Q: What does BEEF-vdW give for V2Ag5Au3 [Amm2]?
A: The spin polarisation near the Fermi level is 21.35 % and the largest spin moment on one atom is 1.988 μB.

Q: What does r2SCAN+D3(BJ) give for elpasolite cesium sodium indium chloride?
A: The formation energy is -2.04 eV/atom.

Q: What does CHGNet 0.3.0 (machine-learned potential) give for TaFeF<sub>6</sub> [No. 225] (+1% uniaxial deformation along [001])?
A: The energy relative to the unstrained cell is 0.398 meV/atom and the uniaxial stress, positive in tension is 0.863 GPa.

Q: What does SOGGA give for PtCaSi<sub>2</sub> [No. 194] (remark: without LO-TO splitting)?
A: The highest zone-center phonon is 344 cm-1.

Q: What does PBEsol give for InB<sub>4</sub>N<sub>5</sub> [No. 44] (at a pressure of 3 GPa)?
A: The calculated band gap is 1.73 eV.

Task: estimate the PBEsol result for Mg<sub>2</sub>BaP<sub>2</sub>O<sub>8</sub> [No. 148].
Answer: bulk modulus 73 GPa

Q: What does LC-ωPBE give for C<sub>5</sub>N<sub>4</sub> [No. 161] (at a pressure of 0.5 GPa)?
A: The calculated band gap is 13.53 eV.

Task: estimate the PBEsol result for ZnCsP [No. 194] (remark: doubtful).
Answer: static dielectric constant 14.1

Task: estimate the PET-OMAD-S (machine-learned potential) result for SnGeO<sub>4</sub> [No. 119] (+2% biaxial (001) strain at constant perpendicular cell length).
Answer: energy relative to the unstrained cell 10.41 meV/atom and mean in-plane stress, positive in tension 6.462 GPa

Q: What does r²SCAN give for Mo<sub>3</sub>Nb [No. 225]?
A: The density of states within about 0.2 eV of the Fermi level is 0.507 states/eV per atom, the mean Fermi velocity is 7.091 10⁵ m/s, the Drude plasma energy (mean over directions) is 7.773 eV and the resistivity times mean free path, ρλ (mean over directions) is 6.957 10⁻¹⁶ Ω m².

Q: What does r²SCAN give for CoMnB [Fmmm]?
A: The volume is 8.8 Å³/atom.

Task: estimate the PBEsol result for LuSH [P-6m2].
Answer: formation energy -1.59 eV/atom